DFT results

r²SCAN+rVV10 run on Rb2TiSe2S (space group P-1) finished: density = 3.40 g/cm³, energy above competing phases = 21 meV/atom, cohesive energy = 4.00 eV/atom
r²SCAN+rVV10 run on Ta2O4(CO3) (space group P21/c) finished: density = 7.15 g/cm³, energy above competing phases = -10 meV/atom, cohesive energy = 7.05 eV/atom
r²SCAN+rVV10 run on RhGa3P2 (space group Cmc21), no spin finished: density = 5.74 g/cm³, cohesive energy = 4.21 eV/atom, states at Fermi level = 0.115 per eV per atom
r²SCAN+rVV10 run on palladium(II) selenide (PdSe) (space group R-3m) finished: density = 7.96 g/cm³, cohesive energy = 3.81 eV/atom, states at Fermi level = 0.537 per eV per atom [experimental value: PdSe (P42/m): density = 7.8 g/cm³]
r2SCAN meta-GGA run on Ti5Mn4 (space group C2/m) finished: density = 5.86 g/cm³, energy above competing phases = 26 meV/atom, cohesive energy = 4.12 eV/atom, states at Fermi level = 0.78 per eV per atom
r2SCAN meta-GGA run on RuSiO4 (space group P1) finished: density = 4.73 g/cm³, energy above competing phases = 52 meV/atom, cohesive energy = 5.78 eV/atom, states at Fermi level = 0.15 per eV per atom
r2SCAN meta-GGA run on tetragonal barium titanium oxide finished: density = 5.97 g/cm³, energy above competing phases = -39 meV/atom, cohesive energy = 6.46 eV/atom [experimental value: density = 6.02 g/cm³ (300 K)]
r²SCAN+rVV10 run on Ag2Hg2GeO5 (space group P-4) finished: density = 8.48 g/cm³, energy above competing phases = 73 meV/atom, cohesive energy = 3.35 eV/atom, states at Fermi level = 0.13 per eV per atom
r2SCAN meta-GGA run on CsTe3I (space group P-1) finished: density = 4.41 g/cm³, energy above competing phases = 37 meV/atom, cohesive energy = 2.42 eV/atom
r2SCAN meta-GGA run on Ca2ScS4 (space group Cmmm) finished: density = 2.40 g/cm³, energy above competing phases = 190 meV/atom, cohesive energy = 4.86 eV/atom, states at Fermi level = 0.52 per eV per atom
r2SCAN meta-GGA run on HfTa2O7 (space group C2/c) finished: density = 8.89 g/cm³, energy above competing phases = 11 meV/atom, cohesive energy = 7.51 eV/atom
r²SCAN+rVV10 run on AlC (space group R-3m) finished: density = 2.86 g/cm³, cohesive energy = 5.75 eV/atom, states at Fermi level = 0.057 per eV per atom